Simulation summary

At the hybrid DFT (HSE06) level, AgAsF6 [Fm-3m] shows a calculated band gap of 4.07 eV.
At the hybrid DFT (HSE06) level, NaTl2InF6 [Fm-3m] shows a calculated band gap of 5.49 eV.
According to hybrid DFT (HSE06), RbK5O2Cl2 [Amm2] has a calculated band gap of 2.32 eV.
According to r2SCAN+rVV10, LiAlTe2 [I-42d] has a calculated band gap of 2.66 eV.
At the hybrid DFT (HSE06) level, lithium hydrogen difluoride (LiHF2) [P3221] shows a calculated band gap of 9.73 eV.
According to hybrid DFT (HSE06), Mg3TaO3F5 [Pmm2] has a calculated band gap of 5.45 eV.
At the hybrid DFT (HSE06) level, MgInPTe [Pmn21] shows a calculated band gap of 1.94 eV.
At the hybrid DFT (HSE06) level, Ba2PdBr2 [P-3m1] shows a calculated band gap of 1.99 eV.
At the r2SCAN+U level, CoMnF8 [P-1] shows a calculated band gap of 0.29 eV.
In the lab, MgF2 (P42/mnm) shows a band gap of 12.0 eV. At the DFT (r2SCAN) level, MgF2 [Fd-3m] shows a calculated band gap of 7.48 eV.
At the GW (G0W0 from HSE06) level, Ba2C2S [P4/nmm] (start: HSE06) shows a calculated band gap of 3.83 eV.
According to DFT (PBEsol), ZnTh2TiP2N8 [C2] has a calculated band gap of 1.67 eV.